Simulation summary

According to transition-state theory on optB88-vdW//r²SCAN+rVV10 (no better than guessing on published processes), the initial uptake of tricarbonyl(trimethylenemethane)ruthenium with no inhibitor on bare WC(0001), ending in W versus amorphous SiO2 with 4.1 OH per nm² (partial pressure of the precursor: 10 Pa) (remark: r2SCAN+rVV10 missed its lab check on sticking probabilities; first steps on ideal surfaces, not a film's selectivity; one patch of a glass that a learned potential made; the reference surface relaxed to a lower form; the slab has a lower form; this approach missed its lab check on selectivity; uptake on WC(0001) may be too high) has a log10 of the uptake rate on WC(0001) over that on SiO2 (150 °C) of 4.6.